r2SCAN predicts that CdPb3TeSSe2 (Amm2) has a formation energy from the elements of -0.58 eV/atom.

vdW-DF-cx predicts that TaW4 (I4/mmm) (remark: doubtful: it includes the strain energy of another functional's geometry) has a formation energy from the elements of -0.08 eV/atom.

r2SCAN predicts that BaPb2S3 (P-3m1) has a formation energy from the elements of -1.24 eV/atom.

PBEsol predicts that ordered Nb2.5Ta0.5Sn (P-4m2) has a formation energy from the elements of -0.20 eV/atom.

r2SCAN gives YSc2In2N5 (C2/m) a formation energy from the elements of -1.24 eV/atom.

MS-B86bl gives In2Ga2AsSb3 (P3m1) (remark: doubtful: it includes the strain energy of another functional's geometry) a formation energy from the elements of -0.10 eV/atom.

r²SCAN+D3(BJ)-ATM gives Sr2ZnO2Cl2 (C2/m) a formation energy from the elements of -2.60 eV/atom.

optB88-vdW predicts that Rb2YSbTe4 (P2/m) has a formation energy from the elements of -1.09 eV/atom.

optPBE-vdW predicts that SrMgAu2Al2 (P-3m1) has a formation energy from the elements of -0.63 eV/atom.

LDA predicts that ZrNi4Ga (F-43m) (remark: doubtful: it includes the strain energy of another functional's geometry) has a formation energy from the elements of -0.47 eV/atom.

r²SCAN+D3(BJ) gives WMo2S5Se (P3m1) a formation energy from the elements of -0.99 eV/atom.

r²SCAN+rVV10 gives Bi2P2Te4I3Br (Cm) (remark: doubtful: it includes the strain energy of another functional's geometry) a formation energy from the elements of -0.31 eV/atom.

PBEsol gives Pt2CuAl (I4/mmm) a formation energy from the elements of -0.71 eV/atom.

r2SCAN gives LuGeNO2 (Imma) a formation energy from the elements of -1.93 eV/atom.

r2SCAN gives Al4S2TeSe3 (P1) a formation energy from the elements of -0.99 eV/atom.

MACE-MPA-0 (machine-learned potential) gives Na2PbBr4 (Cmmm) a formation energy from the elements of -1.45 eV/atom.

PBEsol gives CaSiO2S (P4mm) a formation energy from the elements of -2.32 eV/atom.

MACE-MPA-0 (machine-learned potential) predicts that NaBiZr2O6 (Imm2) has a formation energy from the elements of -2.69 eV/atom.

LDA gives Zr2Au3In2 (R-3m) (remark: doubtful: it includes the strain energy of another functional's geometry) a formation energy from the elements of -0.37 eV/atom.

vdW-DF2 predicts that Y2Ir6B (Fm-3m) has a formation energy from the elements of -0.74 eV/atom.

SevenNet-l3i5 (machine-learned potential) gives La4Ga4SeS (C2/m) a formation energy from the elements of -1.28 eV/atom.

PET-OMAD-S (machine-learned potential) predicts that Mg3MoP4 (Pmn21) has a formation energy from the elements of -0.22 eV/atom.

MS2 predicts that AlB2-type zirconium boride (remark: doubtful: it includes the strain energy of another functional's geometry) has a formation energy from the elements of -1.04 eV/atom. Experimentally, it has a formation enthalpy of -308.78 kJ/mol, or -1.0668 eV/atom.

LDA predicts that Ra3Sr3S2O4 (P-1) (remark: doubtful: it includes the strain energy of another functional's geometry) has a formation energy from the elements of -2.50 eV/atom.